Simulation summary

According to r2SCAN+SOC, a neutral Ba monovacancy (VBa) in tetragonal BaYIn2 [P4/mmm] (32-atom host supercell, chemical potentials taken from the elemental phases) (remark: doubtful: it includes the strain energy of another functional's geometry) has an E_form of 1.84 eV.
At the HSE06 level, Lu incorporated on the La sublattice (LuLa) in tetragonal LaRuFeP2 [I-4m2] (substituted fraction x = 1/5) shows a substitution energy E_sub of 0.55 eV.
According to HSE06, PbCd3Se2TeS [Fmm2] has a mean atomic volume of 32.0 Å³/atom.
At the LDA level, the (100) surface of AgAl [P4/mmm] (12.8 Å film) shows a work function of 4.41 eV.
At the PBEsol level, a neutral Sc monovacancy (VSc) in monoclinic LaScTl2Se4 [P2/m] (32-atom host supercell, chemical potentials taken from the elemental phases) (remark: doubtful: the cell, or its vacuum, may be too small for this result) shows an E_form of 6.15 eV.
At the N12-SX level, the (110) face of cubic RaO [Fm-3m] (16.0 Å thick) shows an IP of 2.92 eV.
According to LDA, Zr incorporated on the Sr sublattice (ZrSr) in cubic SrPd4Ag [F-43m] (substituted fraction x = 1/4) (remark: doubtful: it includes the strain energy of another functional's geometry) has a substitution energy E_sub of -0.63 eV.
According to PET-OMat-S (machine-learned potential), rhombohedral Sr4Pt2Pd [R-3m] has a mean atomic volume of 29.1 Å³/atom.